DFT results

[PBE] LiMgSn in P6₃/mmc: enthalpy of formation = -0.24 eV atom⁻¹
[PET-MAD-S 1.6 (machine-learned potential)] Hg₆SeTe₅ in P3̄m1: enthalpy of formation = -0.07 eV atom⁻¹
[GFN1-xTB (tight binding)] ordered MoS₁.₇₅Se₀.₂₅ in P3m1 (remark: doubtful: it relaxed to a cell whose proportions differ from the given one's by over 8%): compression modulus = 52 GPa
[PBEsol] L12 Ni₃Fe, biaxial ε∥ = +1.2%, (001) plane: magnetic moment = 1.17 μB per atom [expt.: unstrained Fe0.25Ni0.75 (Pm-3m): saturation moment per atom = 1.22 μB (single crystal, 300 K, atomically ordered, volume magnetization)]
[LDA] ErZnPb in F4̄3m, under biaxial strain of +3% in the (001) plane, other dimensions fixed (remark: not the ground state): magnetic moment = 0.74 μB per atom
[PBE] AuInSe2 in P3m1 (remark: doubtful): lattice constant c = 7.271 Å
[PBE] PtNi₇Si₈ in Cm, at 5 GPa: density of states N(E) averaged over approximately EF ± 0.4 eV = 0.287 states/eV per atom
[optB86b-vdW] InBN₂ in P6̄m2: calculated VBM–CBM gap = 0.00 eV